{"formula": "Nb4Pd5", "sg": "I4/mmm", "case": "neutral Nb vacancy, 27-atom cell", "xc": "OFR2", "DOS near EF (about ±0.4 eV) [states/eV per atom]": 0.856}
{"formula": "Ca2Zn2In", "sg": "No. 127", "xc": "DFT (r2SCAN)", "DOS near EF (about ±0.4 eV) [states/eV per atom]": 0.541}
{"formula": "Y2Pd5Si2", "sg": "No. 123", "xc": "DFT-PBEsol", "DOS near EF (about ±0.4 eV) [states/eV per atom]": 0.349}
{"formula": "V11Ru", "sg": "No. 12", "xc": "BEEF-vdW", "DOS near EF (about ±0.4 eV) [states/eV per atom]": 1.343}
{"formula": "Ti4NbAl11", "sg": "No. 99", "xc": "MS0", "DOS near EF (about ±0.4 eV) [states/eV per atom]": 0.394}
{"formula": "Mg7Sc", "sg": "No. 139", "xc": "vdW-DF-cx", "DOS near EF (about ±0.4 eV) [states/eV per atom]": 0.559}
{"formula": "Ca3LaTi4O12", "sg": "No. 6", "case": "substitutional sulfur on the oxygen site (site 4 of 8), 1 out of 24", "xc": "DFT (LDA)", "DOS near EF (about ±0.4 eV) [states/eV per atom]": 0.230}
{"formula": "Mg3Sc4Se8", "sg": "No. 12", "case": "substitutional cobalt on the magnesium site (site 1 of 2), 1 out of 6", "xc": "hybrid DFT (HSE06)", "DOS near EF (about ±0.4 eV) [states/eV per atom]": 0.138}
{"formula": "LaTi7Ni4", "sg": "No. 8", "case": "dopants on nearby sites", "xc": "hybrid DFT (HSE06)", "DOS near EF (about ±0.4 eV) [states/eV per atom]": 0.739}
{"formula": "MgYRh", "sg": "No. 62", "xc": "DFT-PBEsol", "DOS near EF (about ±0.4 eV) [states/eV per atom]": 0.522, "Voigt–Reuss–Hill shear modulus [GPa]": 32.75, "modulus of elasticity (Hill average) [GPa]": 87.43, "Poisson's ratio (Voigt–Reuss–Hill average)": 0.335, "polycrystalline P-wave velocity [km/s]": 4.700, "shear sound speed (polycrystalline) [km/s]": 2.342}
{"formula": "Pd3Se4", "sg": "No. 2", "xc": "DFT-PBEsol", "DOS near EF (about ±0.4 eV) [states/eV per atom]": 0.485}
{"formula": "Pd5AuAs", "sg": "P4/mmm", "case": "In substituting for Pd (11-fold site), 1 in 20", "xc": "DFT-PBEsol", "DOS near EF (about ±0.4 eV) [states/eV per atom]": 0.483}
{"formula": "HfPt3Se8", "sg": "No. 164", "case": "neutral vacancy on the selenium sublattice (site 4 of 4), cell size N_atoms = 36", "xc": "rev-vdW-DF2", "DOS near EF (about ±0.4 eV) [states/eV per atom]": 0.276}
{"formula": "Zr4BN2", "sg": "Cmcm", "case": "O substituting for N, 1 in 12", "xc": "DFT-PBEsol", "DOS near EF (about ±0.4 eV) [states/eV per atom]": 0.438}
{"formula": "rhombohedral Sb", "sg": "No. 166", "case": "substitutional scandium atom, doped with 6.25% scandium", "xc": "DFT (LDA)", "DOS near EF (about ±0.4 eV) [states/eV per atom]": 0.226}
{"formula": "Y3AsTe2", "sg": "No. 164", "xc": "WC", "DOS near EF (about ±0.4 eV) [states/eV per atom]": 0.490}